DFT results

| Crystal | Space group | Case | Functional | Result |
|---|---|---|---|---|
| LaYAg2 | P4/mmm | - | PET-OMat-S (machine-learned potential) | lowest optical-branch frequency at the BZ center (negative for an imaginary mode) 63.33 cm-1 |
| CdHgVO4 | Cm | - | DFT-PBEsol | magnetization M 0.14 μB per atom |
| SiGe5 | Imm2 | - | DFT (r2SCAN) | computed minimum direct band gap 0.924 eV |
| K2TeBr4I2 | I4/m | - | SCAN | mean atomic volume 36.6 Å^3/atom |
| La4BiAsSb2 | P2/m | - | HISS+SOC | computed band gap 0.00 eV |
| Hf2Zr3NbN6 | P-6m2 | - | DFT-PBEsol | formation energy per atom -1.76 eV/atom |
| K2In2PbSn | P4mm | - | DFT (r2SCAN) | lattice parameter a 4.893 angstrom; length of lattice vector c 8.574 angstrom; crystallographic density Dx 5.127 g/cm³; average nearest-neighbor distance ⟨dNN⟩ 3.242 angstrom; average bond length from K to its 9 closest atoms 3.715 angstrom |
| Tl2CdF4 | I4/mmm | on the lattice of Tl2ZnF4 | DFT (r2SCAN) | lowest optical-branch frequency at the BZ center (negative for an imaginary mode) -95.94 cm-1; orientationally averaged electronic relative permittivity εr,∞ 3.518; directionally averaged long-wavelength refractive index 1.876; birefringence Δn (ne − no) 0.003 |